DFT results

[r2SCAN+rVV10] (-111) surface of monoclinic HfO2, bare at first, after ligand exchange of 6.9 O per nm² at a ratio of 2 Br per O, cell area 1.31 nm² (remark: a rebuilt layer, which a real surface needn't reach): mean Bader charge after the modification, lifted surface Hf bonded to 5 Br of the added atoms = 2.25 e